First-principles data

Crystal & Symmetry & Case & Theory & Result & expt. \\
\hline
Ta$_{2}$ScLuO$_{8}$ & C2 & - & PBEsol & static dielectric constant 24.5 & - \\
MoNb$_{7}$ & I4/mmm & - & GFN1-xTB (tight binding) & bulk modulus 111 GPa & - \\
Pd$_{3}$Na$_{2}$O$_{4}$ & Immm & - & HSE06 & lattice constant a 3.041 Å; lattice constant b 5.443 Å; lattice constant c 13.27 Å; density 6.489 g/cm³; mean distance to the nearest neighbour 2.102 Å; shortest distance from Na to its first shell of neighbours 2.352 Å & density 6.5 g/cm³ (orthorhombic, X-ray density, X-ray diffraction) \\
α-quartz SiO$_{2}$ & - & ε$_{biax}$ = +1% in the (0001) plane & PET-OMAD-S (machine-learned potential) & mean lattice thermal conductivity at 300 K 4.683 W/(m K); lattice thermal conductivity across the c axis at 300 K 3.744 W/(m K); lattice thermal conductivity along the c axis at 300 K 6.560 W/(m K); mean lattice thermal conductivity at 300 K with a single isotope of each element 4.691 W/(m K) & unstrained SiO2 (quartz, P3121): thermal conductivity 7.6 W/(m K) (293 K), thermal conductivity 6.69 W/(m K) (single crystal, in the basal plane, 273 to 290 K); unstrained SiO2 (α-quartz, P3121): thermal conductivity 10.7 W/(m K) (single crystal, along c, 323 K) \\
BaBO$_{3}$ & P1 & 1.5 GPa & evGW0@r²SCAN & calculated smallest direct gap 6.519 eV & - \\
B$_{2}$CTe & I$\bar{4}$2d & - & GLLB-SC & electron effective mass 0.27 m_e & - \\
MgPb$_{4}$S$_{5}$ & R$\bar{3}$m & 1 GPa & PET-MAD-S 1.6 (machine-learned potential) & volume 24.5 Å³/atom & - \\
SnIrSr & P4/nmm & - & SevenNet-l3i5 (machine-learned potential) & formation energy -0.54 eV/atom & - \\
Ga$_{2}$ZnLa & P4/mmm & - & SevenNet-0 (machine-learned potential) & formation energy -0.41 eV/atom & - \\
TeSe$_{3}$O$_{8}$ & Ama2 & uniaxial strain ε = -2% along [010] & SCAN+rVV10 & volume 14.6 Å³/atom & - \\
MgZrRu4 & F-43m & +3% biaxial strain in the (001) plane & BLYP & density of states within about 0.2 eV of the Fermi level 1.256 states/eV per atom; energy relative to the unstrained cell 9.880 meV/atom; mean in-plane stress, positive in tension 3.306 GPa & - \\
Nb$_{4}$Ta$_{3}$ & I4/mmm & ε$_{biax}$ = -1.5% in the (110) plane & PBEsol & lowest optical phonon at the zone centre (negative if imaginary) 37.32 cm⁻¹ & - \\